Calculated properties

Calculations on orthorhombic Hf2 Mg3 Ni6 Zr1 (Immm, #71) with r2SCAN meta-GGA yield an average distance between Hf and its 8 nearest neighbours of 2.668 Å.